Calculated properties

Formula & Space group & Case & Theory & Defect formation enthalpy with the Fermi energy at midgap [eV] \\
\hline
BiScO3 & R3c & F on O's site, in the growth that favours it most & r²SCAN with HSE06 band edges & 0.09 \\
monoclinic Nb2P4O15 & No. 4 & H interstitial defect, in the growth that favours it most & r²SCAN with HSE06 band edges & -0.71 \\